Cl solute at the CSL-matched Cu(111)‖W(110) interface, Γ = 1/1.11 atoms/nm², 10:8 interface supercell, twisted by 5.3°, W lattice strained -0.3% and -2.3%
functional: DFT (PBEsol)
remark: not checked against measurements; an idealized interface, with no sites tried inside the W
minimum segregation energy over all sites, relative to a substitutional site in bulk Cu (negative if bound): -0.29 eV

In impurity at a Σ19 [1-10](331) symmetric tilt GB in fcc Cu, solute on the Cu site 1.8 Å away from the interface plane, boundary area of 1.11 nm² per solute atom
functional: DFT (r2SCAN)
remark: this method missed its lab check
segregation energy relative to a substitutional site in bulk Cu (negative = favorable segregation): -0.19 eV